amorphous InGaZnO_x (In/Ga/Zn molar ratio 3/1/1), Ga atom (neighbours O at 1.79, 1.81 and 1.82 Å; nearest metal Zn at 2.89 Å; 1.99 Å from the defect) at an O vacancy (charge +1; the missing O was bonded to 2 In and 1 Ga; nearest metals In at 1.7 Å, Ga at 2.0 Å, In at 2.3 Å, In at 3.0 Å and In at 3.4 Å) by LAK on r²SCAN geometries (remark: not checked against measurements; a learned potential made the glass; it may ionize in a larger cell; the isotropic part lacks core polarization; this form is never the stable one in HSE06) → isotropic ⁶⁹Ga hyperfine coupling 464 MHz, principal ⁶⁹Ga hyperfine value (smallest in size) 422 MHz, principal ⁶⁹Ga hyperfine value (middle in size) 425 MHz, principal ⁶⁹Ga hyperfine value (largest in size) 546 MHz
alpha-quartz SiO2 [P3221], C on O's site, charge -1, spin 1/2, about C1 symmetry, nucleus: Si with 3 O at 1.64 to 1.65 Å and 1 C at 1.74 Å, 1.74 Å from the atom with the most spin by DD-PBE0 on HSE06 geometries → net spin on the atom (in its Voronoi cell) 0.041 electrons
RP-type layered perovskite Ba2ZrO4, (001)-oriented film under 0% biaxial strain, space group I4/mmm, axes of the ideal Ruddlesden-Popper cell with a ≤ b, single domain, 0 K, constant strain by r²SCAN+rVV10 with PBEsol's Born charges and ε∞ (remark: not checked against measurements; functionals give different space groups) → mean static permittivity 33.6, static permittivity normal to the film 19.7, static permittivity along a 40.6, static permittivity along b 40.6, static permittivity along c 19.7
amorphous In2O3 (a-In2O3), In atom (bonded to 5 O; 2.63 Å from the defect) at interstitial H (charge +1; as a hydroxyl; nearest metals In at 2.6 Å, In at 2.6 Å, In at 2.6 Å, In at 3.1 Å and In at 3.5 Å) by DFT-r2SCAN (remark: such values missed their lab check, which had only other elements; a learned potential made the glass) → quadrupole coupling C_Q of ¹¹⁵In 205 MHz, field-gradient asymmetry η 0.62
clean Y2O3(111) slab with the bixbyite structure, reaction Y(hfac)2* + Hhfac(g) → Y(hfac)3* + H* (on O) at a top Y atom (originally bonded to 5 O), surface unit cell of 1.94 nm² by RPBE//r²SCAN+rVV10 (remark: not checked against measurements; a state may be metastable) → reaction energy of the ligand's uptake -0.49 eV
Cl at the Σ11 (113)[1-10] symmetric tilt grain boundary of fcc Rh, one segregated atom for every 0.84 nm² of boundary by DFT-r2SCAN (remark: only its sign was checked against measurements) → Rice-Wang change in the work of separation per solute atom (negative if embrittling) (solute left where the cleavage finds it) -4.10 eV, change in the work of separation per area (solute left where the cleavage finds it) -0.78 J/m²
gas-phase reaction TiEt(NMe2)3 → TiH(NMe2)3 + C2H4 by CCSD(T)//PBE0-D3(BJ) (remark: not checked against measurements) → activation enthalpy at 298 K (one step) 153.8 kJ/mol
elementary step CCC* → C2* + C* on the silicon-terminated (011) surface of IrSi (indexed with b < a < c) by RPBE//rev-vdW-DF2 → activation barrier from the adsorbed reactant 1.65 eV
amorphous In-Ga-Zn oxide (In:Ga:Zn = 1:4:1), O atom (bonded to 1 In and 2 Ga at 1.83 to 2.14 Å) (the highest in coupling of 3 such), defect-free, quenched sample 2 by LAK on r²SCAN geometries (remark: such values missed their lab check; a learned potential made the glass) → quadrupole coupling C_Q of ¹⁷O 6.02 MHz
isolated GaN(10-10) slab of 5 cation planes built from the P6_3mc wurtzite phase, no adsorbates by one-shot HSE06 on r²SCAN+rVV10 orbitals and geometries (remark: this method missed its lab check; the k-mesh can miss a band edge) → ionisation energy (from the bulk band edge, mean of both faces) 6.61 eV
perovskite-type SrZrO3, stress-free Pnma structure by r²SCAN+rVV10 (remark: not checked against measurements) → mean bond length of Sr 2.671 Å, shortest bond of Sr 2.510 Å, effective coordination number of Sr 7.8, largest displacement of Sr from its ideal site 0.18 Å, mean bond length of Zr 2.097 Å, shortest bond of Zr 2.096 Å
oxygen-vacancy–fluorine complex near the amorphous SiO2/amorphous InGaZnO4 interface (model no. 2), in the amorphous InGaZnO4, 6.4 Å away from interface 2 by HISS (remark: one site in one model; includes a wider rearrangement of the stack; a lower structure may be missing; not checked against measurements) → binding energy (positive if bound) relative to a free F atom (Fermi level at the VBM of amorphous InGaZnO4) 1.39 eV, binding energy (positive if bound) relative to a free F atom (Fermi level at mid-gap of amorphous InGaZnO4) 3.17 eV, binding energy (positive if bound) relative to a free F atom (Fermi level at the CBM of amorphous InGaZnO4) 4.94 eV
molybdenum (Mo) [Im-3m, no. 229], free-standing [111] nanowire (d = 0.6 nm), 5 atoms/cell by DFT-r2SCAN (remark: another spin state competes) → density of states at the Fermi level 0.767 states/(eV atom)
a-InGaZnO4 cooled at a rate of 270 × 10¹² K/s, O atom (bonded to 1 In, 2 Ga and 1 Zn; 3.44 Å from the defect) at interstitial H (charge +1; as a hydroxyl; nearest metals Ga at 2.4 Å, Ga at 2.6 Å, In at 2.7 Å, In at 2.8 Å and Ga at 2.9 Å) by DFT-r2SCAN (remark: not checked against measurements; a learned potential made the glass; without the cell's charged background, about 0.2 eV higher per unit of positive charge; with the core hole its sign may differ) → initial-state O 1s binding-energy shift (relative to its element's mean in the defect-free film) 0.69 eV, initial-state O 1s binding-energy shift (relative to the same atom without the defect) 0.12 eV
*SiH3N(CH3)2 → *N(CH3)2 + *SiH3 on the Si-terminated (10-12) facet of TaSi2 by harmonic transition-state theory on r²SCAN+rVV10//rev-vdW-DF2 (remark: the same calculation in rev-vdW-DF2 missed its lab check on barriers; the saddle has no imaginary mode on a rigid slab) → log10 of the forward rate constant in s⁻¹ (200 °C) 9.7, log10 of the forward rate constant in s⁻¹ (300 °C) 10.3, log10 of the forward rate constant in s⁻¹ (400 °C) 10.8, log10 of the backward rate constant in s⁻¹ (300 °C, per site at unit coverages) 7.7, log10 of the reaction probability per collision from the gas (300 °C) 0.0
polar o-Hf0.5Zr0.5O2 with 6.25% of the cations replaced by Y and 1.56% of the O sites left vacant as compensation, ε = +2% (biaxial), (001) film, Hf15Zr15Y2O63 SQS supercell, uniform P reversal along the tetragonal-mediated path by HSE06 on r²SCAN+rVV10 geometries (remark: not checked against measurements; the tetragonal structure is no minimum here, so the path may pass by others) → switching barrier 39.3 meV per formula unit